{"compound": "SiO₂ on the basal planes of 4H-SiC", "system": "Si vacancy (charge -2; 5.8 Å into the 4H-SiC from the interface at the Si face (0001) of 4H-SiC; nearest its centre are C at 1.9 Å, C at 1.9 Å and C at 2.1 Å) in a stack", "method": "PBEsol on HSE06 geometries", "remark": "atoms' shifts narrowly missed their lab check; one small model of the interface", "initial-state contribution to the defect-induced Si 2p binding-energy shift ΔE_B of an individual atom 2.9 Å from the defect center (algebraically largest of 3 distinct shifts at that distance) [eV]": -0.53, "average initial-state Si 2p BE shift due to the defect for 2 atoms 3.0 Å from its center [eV]": -1.21, "defect-induced ΔE_B(Si 2p) (initial state, one atom 3.1 Å from the defect center, lower of 2 distinct values there) [eV]": -1.20, "defect-induced initial-state Si 2p binding-energy shift averaged over 2 atoms 3.1 Å from the defect center (higher-valued of 2 site types at that distance) [eV]": -0.65, "average initial-state Si 2p BE shift due to the defect for 2 atoms 3.3 Å from its center [eV]": -0.84, "initial-state C 1s binding energy shift due to the defect, for a single atom 3.5 Å from the defect centre [eV]": -0.89}
{"compound": "HfO₂/SiO₂ on a (001)-oriented silicon substrate", "system": "O vacancy (charge +2; 0.1 Å into the amorphous SiO2 from the SiO2/HfO2 interface nearest the channel's upper face; nearest its centre are O at 1.7 Å, O at 2.3 Å and Hf at 2.3 Å) in a stack", "method": "PBEsol on HSE06 geometries", "remark": "atoms' shifts narrowly missed their lab check; one small model of the interface; includes a wider rearrangement of the stack", "initial-state Si 2p binding energy shift due to the defect, for a single atom 2.9 Å from the defect centre [eV]": 0.68, "average initial-state O 1s BE shift due to the defect for 2 atoms 3.0 Å from its center [eV]": 0.47, "initial-state O 1s binding energy shift due to the defect, for a single atom 3.3 Å from the defect centre [eV]": 0.03, "initial-state O 1s binding energy shift due to the defect, for a single atom 3.4 Å from the defect centre [eV]": 0.17, "defect-induced ΔE_B(Hf 4f) (initial state, one atom 3.7 Å from the defect center, lower of 2 distinct values there) [eV]": 0.67, "initial-state Hf 4f core-level shift (CLS) in binding energy due to the defect for a single atom at 3.7 Å from its centre (higher in value of 2 inequivalent sites there) [eV]": 0.76}
{"compound": "o-phase Hf₀.₅Zr₀.₅O₂(100) on an amorphous SiO₂ layer", "system": "O vacancy with added 2 H (charge +4; 0.7 Å into the amorphous SiO2 from the interface; nearest its centre are O at 1.1 Å, Si at 1.5 Å and O at 1.6 Å) in a stack", "method": "PBEsol on HSE06 geometries", "remark": "atoms' shifts narrowly missed their lab check; one small model of the interface; the alloy is an ordered stand-in; the passivant doesn't stay bonded at the defect", "initial-state Si 2p binding energy shift due to the defect, for a single atom 5.5 Å from the defect centre [eV]": 0.74}
{"compound": "(001)Si/Si₄O₅N₂ structure", "system": "Si dangling bond (backed by three Si, a model of the Pb1 centre) with P in place of the Si (charge 0; 0.9 Å into the Si from the interface; nearest its centre are P at 0.0 Å, Si at 2.2 Å and Si at 2.3 Å) in a stack", "method": "PBEsol on HSE06 geometries", "remark": "atoms' shifts narrowly missed their lab check; one small model of the interface", "initial-state Si 2p core-level shift (CLS) in binding energy due to the defect for a single atom at 3.8 Å from its centre (higher in value of 2 inequivalent sites there) [eV]": 0.08, "initial-state O 1s binding energy shift due to the defect, for a single atom 3.9 Å from the defect centre [eV]": -0.04, "initial-state Si 2p binding energy shift due to the defect, for a single atom 3.9 Å from the defect centre [eV]": 0.04, "initial-state Si 2p binding energy shift due to the defect, for a single atom 4.0 Å from the defect centre [eV]": 0.07}